Formula & Space group & Theory & Remark & Formation energy [eV/atom] \\
\hline
MgLuIn3Tl3 & P-4m2 & DFT-PBE & doubtful: it includes the strain energy of another functional's geometry & 0.0 \\
InAl2P2As & P3m1 & PET-OMat-S (machine-learned potential) & - & -0.4 \\
CaNi2Ga2Al & Cmcm & DFT-PBE & - & -0.5 \\
CsNbWO6 & Imma & DFT-r2SCAN & - & -2.6 \\
CuCo2Ni & P-6m2 & WC & doubtful: it includes the strain energy of another functional's geometry & 0.1 \\
Mn3Co4AgO12 & Im-3 & PBE+U & - & -1.4 \\
CaMg2As2 & P-3m1 & SCAN & - & -1.1 \\
InGa6P2Sb5 & R3m & MACE-MPA-0 (machine-learned potential) & - & -0.2 \\
ScLaAl2O6 & P-3m1 & DFT-r2SCAN & - & -3.4 \\
TiW2MoSi8 & Cmmm & DFT-PBEsol & - & -0.5 \\
Sc2Bi2Te3 & R-3m & DFT (LDA) & - & -0.9 \\
Na3LiBr4 & P-43m & PW91 & - & -1.7 \\
ScInN2 & Pna2_1 & DFT (LDA) & - & -1.1 \\
VMo2Si6 & Fmmm & SevenNet-l3i5 (machine-learned potential) & - & -0.5 \\
Ta2NbCo9 & P-3m1 & DFT-PBE & - & -0.2 \\
VW2GeSi5 & I4mm & PW91 & - & -0.3 \\